Within PBEsol on HSE06 geometries, an O vacancy (charge 0; 5.1 Å into the amorphous SiO2 from the interface; nearest its centre are Si at 1.3 Å, Si at 1.4 Å and O at 2.3 Å) in a stack of SiO2/Si(111) (remark: atoms' shifts narrowly missed their lab check; one small model of the interface) is found to have a defect-induced initial-state O 1s CLS of a single atom at 3.6 Å from the centre of the defect of 0.08 eV, a defect-induced Si 2p core-level binding energy shift (initial-state approximation, single atom at 3.7 Å from the defect centre, lower-valued of 2 groups there) of -0.07 eV, a defect-induced Si 2p core-level binding energy shift (initial-state approximation, single atom at 3.7 Å from the defect centre, higher-valued of 2 groups there) of 0.01 eV and a defect-induced initial-state O 1s CLS of a single atom at 3.9 Å from the centre of the defect of -0.02 eV.

Within B3LYP-D4/C-PCM with no outer waters, the monocation [Ru(C2H6O7P2)(H2O)4]⁺ in water solution (octahedral, doublet, ligand bound by 2 phosphoryl O, protonated at alcohol O and phosphoryl O ×2; ligand, in any protonation state: 1-hydroxyethane-1,1-diphosphonate) is found to have a highest harmonic vibrational frequency of 3786 cm-1.